| formula | space group | system | theory | remark | E_surf [J/m²] |
|---|---|---|---|---|---|
| SrLaAlTiO6 | F-43m | (210) surface plane | DFT-r2SCAN | - | 1.70 |
| La2Mn3O9 | C2/m | (110) surface plane | DFT-r2SCAN | may be polar | 1.16 |